Calculations on LiZrNbAg (Pmm2) (+2% (100) biaxial strain, out-of-plane dimension fixed) with PBE yield a mean distance to the nearest neighbour of 2.718 Å, a shortest distance from Li to its first shell of neighbours of 2.653 Å and a longest distance from Li to its first shell of neighbours of 3.303 Å. With r2SCAN+rVV10, we obtain for TaWS3Te (P3m1) a volume of 20.5 Å³ per atom.